crystal  symmetry  system  theory  result  experiment
Cd₂Si₂As₃I₃  Cm  with the lattice vectors of Cd₂Si₂As₃Br₃  rev-vdW-DF2  mean distance to the nearest neighbour 2.677 Å; mean distance from the I site to its first shell of neighbours 2.904 Å  -
CoZnO₂  P3m1  -  SCAN  largest spin moment on one atom 2.634 μB  -
Co₃Pd  Imm2  spin-restricted  DFT-PBEsol  lattice constant a 2.545 Å; lattice constant b 8.162 Å; lattice constant c 4.337 Å; density 10.44 g/cm³; mean distance to the nearest neighbour 2.461 Å  -
TiVCu3Cd3  P4mm  on the lattice of TiVCu3In3  DFT-PBEsol  mean distance to the nearest neighbour 2.626 Å; mean distance from the Cd site to its 13 nearest neighbours 2.967 Å  -
Zn₄S₃Se  Cmmm  -  DFT-PBE  formation energy -0.51 eV per atom  -
SnSi₅C₆  P3m1  -  PET-MAD-S 1.6 (machine-learned potential)  volume 11.3 Å³ per atom  -
MnCu₅  P2/m  -  DFT-PBEsol  net magnetic moment 0.61 μB per atom  -
lanthanum copper oxyselenide (LaCuOSe)  P4/nmm  +2% (001) biaxial strain  r2SCANh  theoretical band gap 2.60 eV  unstrained LaCuOSe (P4/nmm): band gap = 2.8 eV (direct)